Al(SeO$_4$)F [C2/c, no. 15]
functional: r2SCAN meta-GGA
averaged Al self-IFC: 315 N/m
averaged Se self-IFC: 1003 N/m
averaged O self-IFC: 311 N/m
averaged F self-IFC: 176 N/m

Sr$_3$Mn$_2$FeO$_9$ [P$\bar{3}$m1, no. 164]
functional: r2SCAN+U
averaged Sr self-IFC: 94 N/m
averaged Mn self-IFC: 340 N/m
averaged Fe self-IFC: 216 N/m
averaged O self-IFC: 156 N/m